DFT results

1. gaseous F3NO, name: trifluoramine oxide: ωB97M-V//ωB97X-D3(BJ) O 2p character of the vertically ionized orbital 67 %, F 2p character of the vertically ionized orbital 30 %, RMS radius of the orbital vacated by vertical ionization 1.3 Å
2. gaseous (SiF3)2O, name: hexafluorodisiloxane: ωB97M-V//ωB97X-D3(BJ) O 2p character of the vertically ionized orbital 65 %, F 2p character of the vertically ionized orbital 33 %, RMS radius of the orbital vacated by vertical ionization 1.7 Å
3. gaseous GaOCl, name: chlorooxogallium: ωB97M-V//ωB97X-D3(BJ) O 2p character of the vertically ionized orbital 87 %, Ga 4p character of the vertically ionized orbital 8 %, RMS radius of the orbital vacated by vertical ionization 1.1 Å
4. gaseous Cu(OH)2, name: dihydroxocopper: ωB97M-V//ωB97X-D3(BJ) (remark: spin-contaminated) O 2p character of the vertically ionized orbital 78 %, Cu 3d character of the vertically ionized orbital 21 %, RMS radius of the orbital vacated by vertical ionization 1.1 Å
5. gaseous BCl2(dmae), name: dichloro(2-dimethylaminoethoxy)borane: ωB97M-V//ωB97X-D3(BJ) O 2p character of the vertically ionized orbital 49 %, Cl 3p character of the vertically ionized orbital 36 %, H 1s character of the vertically ionized orbital 8 %, RMS radius of the orbital vacated by vertical ionization 1.9 Å
6. gaseous Sn(OH)3, name: trihydroxotin: ωB97M-V//ωB97X-D3(BJ) O 2p character of the vertically ionized orbital 38 %, Sn 5s character of the vertically ionized orbital 32 %, Sn 5p character of the vertically ionized orbital 22 %, fraction of the orbital vacated by vertical ionization not spanned by the occupied free-atom shells 4 %, RMS radius of the orbital vacated by vertical ionization 1.8 Å
7. gaseous VOF3, name: trifluorooxovanadium: ωB97M-V//ωB97X-D3(BJ) O 2p character of the vertically ionized orbital 66 %, F 2p character of the vertically ionized orbital 21 %, V 3d character of the vertically ionized orbital 11 %, RMS radius of the orbital vacated by vertical ionization 1.4 Å
8. gaseous O2, name: oxygen: ωB97M-V//ωB97X-D3(BJ) O 2p character of the vertically ionized orbital 100 %, RMS radius of the orbital vacated by vertical ionization 1.0 Å
9. gaseous Be(OH)2, name: dihydroxoberyllium: ωB97M-V//ωB97X-D3(BJ) O 2p character of the vertically ionized orbital 98 %, RMS radius of the orbital vacated by vertical ionization 1.7 Å
10. gaseous ZnCl(OSiH3), name: chloro(siloxo)zinc: ωB97M-V//ωB97X-D3(BJ) O 2p character of the vertically ionized orbital 55 %, H 1s character of the vertically ionized orbital 32 %, Si 3p character of the vertically ionized orbital 5 %, RMS radius of the orbital vacated by vertical ionization 1.8 Å
11. gaseous CoO2, name: cobalt dioxide: ωB97M-V//ωB97X-D3(BJ) (remark: a ground state's spin is unsure; spin-contaminated) O 2p character of the vertically ionized orbital 88 %, Co 3d character of the vertically ionized orbital 11 %, RMS radius of the orbital vacated by vertical ionization 1.1 Å
12. gaseous PO2H, name: hydridodioxophosphorus: ωB97M-V//ωB97X-D3(BJ) O 2p character of the vertically ionized orbital 90 %, H 1s character of the vertically ionized orbital 6 %, RMS radius of the orbital vacated by vertical ionization 1.3 Å
13. gaseous CrO2F2, name: difluorodioxochromium: ωB97M-V//ωB97X-D3(BJ) (remark: spin-contaminated) O 2p character of the vertically ionized orbital 97 %, RMS radius of the orbital vacated by vertical ionization 1.5 Å
14. gaseous AsOBr3, name: tribromooxoarsenic: ωB97M-V//ωB97X-D3(BJ) O 2p character of the vertically ionized orbital 77 %, Br 4p character of the vertically ionized orbital 20 %, RMS radius of the orbital vacated by vertical ionization 1.7 Å
15. gaseous Mg(OH)(OtBu), name: (tert-butoxo)(hydroxo)magnesium: ωB97M-V//ωB97X-D3(BJ) O 2p character of the vertically ionized orbital 67 %, C 2p character of the vertically ionized orbital 23 %, H 1s character of the vertically ionized orbital 4 %, RMS radius of the orbital vacated by vertical ionization 1.5 Å
16. gaseous Sn(OMe)2, name: dimethoxotin: ωB97M-V//ωB97X-D3(BJ) O 2p character of the vertically ionized orbital 46 %, Sn 5s character of the vertically ionized orbital 23 %, Sn 5p character of the vertically ionized orbital 18 %, H 1s character of the vertically ionized orbital 6 %, RMS radius of the orbital vacated by vertical ionization 1.9 Å